Computed values

DD-PBE0 on HSE06 geometries gives Ga on Al's site next to Li on Al's site in wurtzite AlN (space group P63mc) (charge 0, spin 1, about Cs symmetry, nucleus: N with 3 Al at 1.83 to 1.86 Å and 1 Li at 1.90 Å, 3.4 Å from the atom with the most spin, mean of 2 alike) an isotropic hyperfine parameter A_iso of ¹⁴N of 2.65 MHz, a ¹⁴N anisotropic hyperfine constant b (A∥ = a + 2b) of 1.85 MHz, a quadrupolar coupling constant C_Q for nitrogen-14 of -0.55 MHz and a ∫(ρ↑ − ρ↓) dV over the atom's Voronoi cell of 0.082 electrons.